Simulation summary

| Crystal | Symmetry | System | Theory | Shortest helium-tantalum distance [angstrom] | Shortest helium-nitrogen distance [angstrom] | He offset from the nearest ideal Ta position [angstrom] | Jump length of He [angstrom] |
|---|---|---|---|---|---|---|---|
| Ta2N | P-31m, trigonal | diffusion of interstitial He, highest saddle point for diffusion in the (001) plane, He coordinated by 3 Ta and 1 N | r2SCAN meta-GGA | 1.82 | 2.22 | 1.67 | 1.20 |